Calculated properties

r2SCAN predicts that Sr₂AlSbS₅ (space group Cmc2₁) has an electric field gradient V_zz at Al of -1.19 ×10²¹ V/m², an EFG asymmetry (Al) of 0.44, a magnitude of e²qQ/h at the Al site of 4.23 MHz, a maximum aluminum nuclear quadrupole resonance (NQR) frequency of 1.23 MHz, an electric field gradient V_zz at Sb of -17.5 ×10²¹ V/m² and an EFG asymmetry (Sb) of 0.06.
r2SCAN gives Ba3Pt2 (space group P-3m1) a wavelength of the dip in R(λ) of 620 nm and a reflectance at the dip minimum of 22 %.